First-principles data

Ca2BiSb2 (Immm), -2.4% isotropic strain within the (100) plane by PET-MAD-S 1.6 (machine-learned potential) (remark: without LO-TO splitting) => highest zone-center phonon 187 cm⁻¹
AuI (C2/m) by PBEsol+D3(BJ)-ATM (remark: without LO-TO splitting) => highest zone-center phonon 181 cm⁻¹